Calculated properties

According to VASP (PBE, k-mesh), OV⁰ in 3C-SiC with cap Sn+Sn+Sn at (+0.8, +0.8, 0)% strain has a ZPL of 0.9158 eV.